First-principles data

compound  symmetry  system  theory  result  experiment
Cu3GeSi2O9  P-1  -  r²SCAN+U  volume 16.1 Å³ per atom  -
hexagonal Hf2AgSe4  P63/mmc  -  r²SCAN+rVV10  net spin moment 0.00 μB per atom  -
Ga2GeO5  Pnnm  -  r²SCAN+U  volume 12.2 Å³ per atom  -
PbRhO3  Cmcm  -  DFT (r2SCAN)  E_form -1.02 eV/atom  -
orthorhombic SnSrNa2  Pmmn  -  DFT (r2SCAN)  density ρ 3.17 g/cm³; formation energy with respect to competing phases -15 meV atom⁻¹; atomisation energy per atom 2.23 eV/atom  -
o-MnLiO2  -  double counting: following, bands: pbesol, kelvin: 600  PBEsol+DMFT at 600 K  share of the density of states projected onto magnetic ions at the poorer gap edge in dynamical mean-field theory (0 if there is no gap or a wide band sets it) 62 %  -
cubic SnMnMg  F-43m  -  DFT (r2SCAN)  E_form -0.06 eV/atom  -
CdO  F-43m  -  hybrid DFT (HSE06)  calculated E_g^dir 0.99 eV  CdO (rock salt, Fm-3m): smallest direct gap 2.3 eV
hexagonal Fe6MoTi2  P63/mmc  (0001) surface  DFT (r2SCAN)  surface formation energy 2.69 J/m²  -
tetragonal FeAgRb2Cl6  I4/m  transition: Néel  HSE06 fit to orders  Néel temperature in the mean-field approximation from a fit to HSE06 energies of magnetic configurations 65 K; θ_CW (HSE06, fit to magnetic configurations) -189 K; HSE06 spin-wave bandwidth from exchange constants fitted to magnetic orderings 13 meV; magnon velocity from HSE06 energy mapping 10.0 km/s  -
monoclinic SnGe  P21/m  (11-1) surface  DFT (r2SCAN)  surface formation energy 0.77 J/m²  -
rhombohedral Mn5MoTaHf2  R-3m  double counting: fixed, bands: r2scan, kelvin: 600  r²SCAN+DMFT at 600 K with a fixed double counting  share of the density of states projected onto magnetic ions at the poorer gap edge in dynamical mean-field theory (0 if there is no gap or a wide band sets it) 0.00 %  -